DFT results

We ran DFT-HSE06 on Hf substituting for Mg in zinc-blende MgSe (1 in 27) (remark: doubtful: it includes the strain energy of another functional's geometry) and found that its substitution energy is 3.1 eV.